When rhombohedral Ga2AsBi(11-20) (space group #160) (6.4 Å film) is calculated with GGA-PBEsol, the mean nearest-neighbor separation is 2.537 Å, the slab thickness d between the centres of the outermost atoms is 5.033 Å and the closest atom–atom distance is 2.455 Å.

When trigonal InGaAlAs3(11-20) (space group #156) (8.1 Å film) is calculated with DFT-LDA, the mean nearest-neighbor separation is 2.452 Å, the slab thickness d between the centres of the outermost atoms is 6.997 Å and the closest atom–atom distance is 2.412 Å.

When monoclinic ordered Zr0.5Ti0.5Si0.5Ge0.5(010) (space group #11) (3.7 Å film) is calculated with GGA-PBEsol, the mean nearest-neighbor separation is 2.551 Å, the slab thickness d between the centres of the outermost atoms is 2.390 Å and the closest atom–atom distance is 2.476 Å.

When the (10-11) surface of hexagonal GeSb2Te4 (space group R-3m) (11.2 Å film) is calculated with GGA-PBE, the mean nearest-neighbor separation is 2.883 Å, the slab thickness d between the centres of the outermost atoms is 11.52 Å and the closest atom–atom distance is 2.726 Å.

When the (110) surface of B20 NiSi (space group P213) (9.5 Å film) is calculated with GGA-PBEsol, the mean nearest-neighbor separation is 2.295 Å, the slab thickness d between the centres of the outermost atoms is 9.012 Å and the closest atom–atom distance is 2.249 Å.

When zinc-blende BAs(110) (5.1 Å film) is calculated with r2SCAN meta-GGA, the mean nearest-neighbor separation is 2.043 Å, the slab thickness d between the centres of the outermost atoms is 3.782 Å and the closest atom–atom distance is 2.034 Å.

When rhombohedral In2Al5(11-20) (space group #166) (7.7 Å film) is calculated with GGA-PBE, the mean nearest-neighbor separation is 2.822 Å, the slab thickness d between the centres of the outermost atoms is 6.891 Å and the closest atom–atom distance is 2.689 Å.

When the (110) face of behierite (BTaO4) (6.6 Å film) is calculated with GGA-PBEsol, the mean nearest-neighbor separation is 1.577 Å, the slab thickness d between the centres of the outermost atoms is 6.193 Å and the closest atom–atom distance is 1.468 Å.

We ran PBE+D3(BJ) on a nanosheet of tetradymite-type Sb2SeTe2 (2 layers) and found that its mean nearest-neighbor separation is 2.977 Å, its thickness t measured between outermost atomic centres is 16.90 Å and its mean interlayer spacing ⟨d⟩ is 9.841 Å.

When rhombohedral KTiS2(11-20) (space group #166) (7.3 Å film) is calculated with GGA-PBE, the mean nearest-neighbor separation is 2.571 Å, the slab thickness d between the centres of the outermost atoms is 6.468 Å and the closest atom–atom distance is 2.312 Å.

When cubic W(110) (space group #229) (8.9 Å film) is calculated with GGA-PBEsol, the mean nearest-neighbor separation is 2.673 Å, the slab thickness d between the centres of the outermost atoms is 6.553 Å and the closest atom–atom distance is 2.673 Å.

We ran GGA-PBEsol on rhombohedral WSiC2(11-20) (space group #160) (9.3 Å film) and found that its mean nearest-neighbor separation is 1.894 Å, its slab thickness d between the centres of the outermost atoms is 8.026 Å and its closest atom–atom distance is 1.799 Å.

When the (010) surface of CdZn3O4 (space group Cm) (5.0 Å film) is calculated with GGA-PBEsol, the mean nearest-neighbor separation is 1.927 Å, the slab thickness d between the centres of the outermost atoms is 3.582 Å and the closest atom–atom distance is 1.862 Å.

We ran GGA-PBE on FeB-type TiSi(010) (space group #62) (9.1 Å film) and found that its mean nearest-neighbor separation is 2.460 Å, its slab thickness d between the centres of the outermost atoms is 7.501 Å and its closest atom–atom distance is 2.381 Å.

When the (010) surface of CoNiSi2 (space group Pmc21) (17.5 Å film) is calculated with GGA-PBE, the mean nearest-neighbor separation is 2.264 Å, the slab thickness d between the centres of the outermost atoms is 16.50 Å and the closest atom–atom distance is 2.213 Å.

We ran r2SCAN meta-GGA on rutile-type ZrO2(001) (space group #136) (8.1 Å film) and found that its mean nearest-neighbor separation is 2.013 Å, its slab thickness d between the centres of the outermost atoms is 6.454 Å and its closest atom–atom distance is 1.961 Å.

We ran GGA-PBE on rhombohedral Li2MgSnGe2(11-20) (space group #160) (6.8 Å film) and found that its mean nearest-neighbor separation is 2.708 Å, its slab thickness d between the centres of the outermost atoms is 5.165 Å and its closest atom–atom distance is 2.641 Å.

When hexagonal HfN(11-20) (space group #186) (8.6 Å film) is calculated with GGA-PBEsol, the mean nearest-neighbor separation is 2.060 Å, the slab thickness d between the centres of the outermost atoms is 7.053 Å and the closest atom–atom distance is 2.027 Å.

We ran GGA-PBEsol on B2 RuZr(110) (space group #221) (13.7 Å film) and found that its mean nearest-neighbor separation is 2.741 Å, its slab thickness d between the centres of the outermost atoms is 11.50 Å and its closest atom–atom distance is 2.634 Å.

When rhombohedral PbSnSTe(11-20) (space group #160) (6.6 Å film) is calculated with GGA-PBE, the mean nearest-neighbor separation is 2.742 Å, the slab thickness d between the centres of the outermost atoms is 4.619 Å and the closest atom–atom distance is 2.554 Å.

When tetragonal Nb2Cr2CN(110) (space group #99) (8.5 Å film) is calculated with DFT-LDA (remark: doubtful), the mean nearest-neighbor separation is 2.003 Å, the slab thickness d between the centres of the outermost atoms is 6.806 Å and the closest atom–atom distance is 1.922 Å.

When the (0001) surface of akimotoite (MgSiO3) (space group R-3) (9.2 Å film) is calculated with GGA-PBE, the mean nearest-neighbor separation is 1.824 Å, the slab thickness d between the centres of the outermost atoms is 7.451 Å and the closest atom–atom distance is 1.759 Å.

When a (110) slab of LiI (about 10 Å thick, with Ag for the outermost Li) is calculated with GGA-PBEsol, the mean nearest-neighbor separation is 2.875 Å, the thickness t measured between outermost atomic centres is 8.608 Å and the nearest-neighbor distance between a substituted site and the rest of the film is 2.828 Å.

We ran r2SCAN meta-GGA on the (11-20) surface of Nb2CSb MAX phase (space group P63/mmc) (5.0 Å film) and found that its mean nearest-neighbor separation is 2.302 Å, its slab thickness d between the centres of the outermost atoms is 4.138 Å and its closest atom–atom distance is 2.089 Å.